When rhombohedral FeCoO3 (No. 161) is calculated with PBE+U, the formation energy is -1.38 eV per atom. When hexagonal AlZnTi6 (No. 187) is calculated with PBE, the formation energy is -0.19 eV per atom. We ran r2SCAN on tetragonal HgCa4Sr2Ba (No. 123) and found that its formation energy is -0.13 eV per atom. When Cs3MnO2(SeO3) (P-1) is calculated with r²SCAN+U, the formation energy is -1.60 eV per atom. We ran r2SCAN on monoclinic RuSrOF4 (No. 15) and found that its formation energy is -2.73 eV per atom. When orthorhombic Ni5HfO10B2 (No. 62) is calculated with r²SCAN+U, the formation energy is -2.09 eV per atom. When cubic FeMn2H6 (No. 225) is calculated with r2SCAN, the formation energy is -0.11 eV per atom. When orthorhombic CrOF (No. 59) is calculated with r²SCAN+rVV10, the formation energy is -2.73 eV per atom. When Na3BN2 (P42/mnm) is calculated with r2SCAN, the formation energy is -0.62 eV per atom. When tetragonal BeMgS2 (No. 122) is calculated with r2SCAN, the formation energy is -1.39 eV per atom. When Li2YScSe4 (R-3m) is calculated with HSE06, the formation energy is -1.84 eV per atom. When orthorhombic CuLiAsO4 (No. 74) is calculated with r2SCAN, the formation energy is -1.42 eV per atom.